crystal	method	result
gaseous Cr(PF3)6	PBE0-D3(BJ)	permanent dipole moment 0.00 D; HOMO eigenvalue -8.07 eV; calculated ε_LUMO − ε_HOMO 7.11 eV; zero-point correction 177.2 kJ/mol; standard absolute molar entropy, 298 K 756 J/(mol K); harmonic wavenumber of the most intense infrared absorption 923 cm-1
gaseous Rh(MeCp)(SiH3)2	ωB97X-D3(BJ)	total dipole moment 4.29 D